At the r2SCAN shifted to the HSE06 gap level, BaCaAlF7 (P2/c) shows a RI (long-wavelength limit) of 1.47, an electronic contribution to the dielectric constant of 2.16, a refractive index at 589 nm of 1.48, a Δn(λ → ∞) of 0.010, a birefringence Δn at 589 nm of 0.011 and a νd of 110.